ωB97M-V/SMD//B3LYP-D4 with no outer waters and a literature proton hydration energy run on reaction [Ba(HO2)(H2O)8]⁺ ⇌ [Ba(HO2)(OH)(H2O)6] + H2O + H⁺ in aqueous solution, ligand, in any protonation state: peroxide (remark: this method missed its lab check; the method's mean absolute error on like measurements is 4.1 log units) finished: acidity constant pK_a at 25 °C = 16.4, ΔrG⦵(25 °C) = 93.9 kJ/mol
HSE06-D3(BJ)//r2SCAN+rVV10 run on (10-10) LaCl3 surface, reaction La* + 3 Cl* + N2H4(g) → La vacancy + LaCl3(N2H4)(g) at a top La atom (originally bonded to 8 Cl), 1.96 nm² cell (remark: not checked against measurements) finished: overall ΔE per removed atom = 3.82 eV
DFT-HSE06 run on α-Al2O3 (R-3c), La on Al's site next to a vacancy of O, charge +1, spin 1/2, about C1 symmetry finished: combined contribution of all aluminum atoms to the net spin magnetisation = 0.50 electrons, combined contribution of all lanthanum atoms to the net spin magnetisation = 0.22 electrons, combined contribution of all oxygen atoms to the net spin magnetisation = 0.28 electrons
r2SCAN+rVV10 run on β-Si3N4(0001) surface with 6.0 NH2 and 6.0 NH groups per nm², O atom (in a molecule with no bond to the surface; bonded to H and O; donating an H bond to N; one of 2 alike) of intact adsorbed H2O2, coverage 0.67 per nm² finished: length of the O–H bond = 1.00 Å, length of the O–O bond = 1.46 Å, H-bond distance between its own H and the accepting N atom = 1.73 Å, perpendicular height above the outermost heavy atom of the adsorbate-free substrate = 1.6 Å
r2SCAN+rVV10 run on SiO2 glass with six Si atoms per OH group (represented by Si36O75H6), reaction Si-O + HBr → Si-Br + H-O of one molecule with one Si-O bond, at one 1.59 Å bond picked as typical, with the attacked Si bonded to 4 O, and the leaving O to 2 Si at an angle of 172° to the bond (remark: the glass is a bond-switching model; rough, as the saddle's unstable mode wasn't resolved; the attacked bond doesn't fully break) finished: ΔZPE‡ relative to the separated gas molecule and glass host = 0.14 eV
r2SCAN-D4/SMD//B3LYP-D4 run on Zr-O bond-breaking step in wet etching of ZrO2 (modeled by the Zr(OH)3-OZr(OH)3 cluster) by liquid water, 2 further explicit waters, in pure water, hydrolysis (remark: this method missed its lab check; in ωB97M-V/SMD it lies below a neighboring minimum, so is no barrier from that side; includes the metal's uptake of water; the metal may hold too few waters; forms with a further bridge, which can be much lower, were left out) finished: free energy barrier to Zr–O bond breaking measured from the isolated reactants at 25 °C = -16.2 kJ/mol
r2SCAN ΔSCF run on monoclinic ZrO2 (P21/c), germanium–chlorine complex (Ge_Zr–Cl_O), charge -1, on the O site with 3 Zr at 2.05 to 2.16 Å, atom: Zr with 6 O at 2.07 to 2.22 Å and 1 Cl at 2.40 Å, 2.4 Å from the defect (remark: such values missed their lab check, which had only other elements) finished: initial-state component of the zirconium 3d XPS chemical shift, referenced to the defect-free host = -0.14 eV
DFT-r2SCAN run on Au (Fm-3m), freestanding (111) thin film (t = 0.71 nm), 3 atomic layers, with 6.8 H atoms/nm² adsorbed in an ordered layer on the top face (remark: this method missed its lab check on elements' work functions; the adsorbed layer is unstable against desorbing as molecules) finished: average work function of the top and bottom surfaces = 5.13 eV
transition-state theory on RPBE with r2SCAN+rVV10's prefactor run on one adsorbed Sb atom on an Re(0001) substrate (remark: the same calculation in r2SCAN+rVV10 missed its lab check on barriers; only a scale, as the barrier is under 3 kT) finished: jump rate per path along the easiest diffusion direction at 250 °C = 1e+11 s⁻¹, jump rate per path along the easiest diffusion direction at 400 °C = 1.8e+11 s⁻¹
r2SCAN on r2SCAN+rVV10 geometries run on pristine GaAs(110), I atom (in H2ISi; bonded to Si) of reacted SiH2I2 (split into H2ISi (on As) and I (on Ga)), coverage 0.74 per nm² (remark: other products may be lower) finished: ground-state QTAIM charge of I = -0.49 e, net Bader charge of the core-ionized iodine atom, core-hole charge included = 0.09 e, adsorbate Bader electron gain in the core-hole state (overstates charge transfer) = 0.41
r2SCAN-D4/SMD//B3LYP-D4 run on titanium silicate model compound SiF3-OTi(OH)3 undergoing Si–O cleavage by OH⁻ in aqueous medium, 3 further explicit waters, etchant at 1 mol/L, associative path (remark: this method missed its lab check; includes the metal's uptake of water; the metal may hold too few waters; forms with a further bridge, which can be much lower, were left out) finished: ΔG(TS4) vs. separated reactants (Si–O cleavage, 25 °C) = -9.2 kJ/mol, Gibbs free energy of the product complex relative to the separated reactants at 25 °C = -57.3 kJ/mol
HSE06+rVV10 on r2SCAN+rVV10 geometries run on one Nb atom on a free-standing trigonal-prismatic (1H) MoTe2 monolayer missing one Te atom from its upper face (remark: the same calculation in r2SCAN+rVV10 missed its lab check) finished: E_sheet + E_free atom − E_sheet+atom at the most stable site = 6.57 eV, ΔE_min (ref. adatom on pristine sheet) = -4.26 eV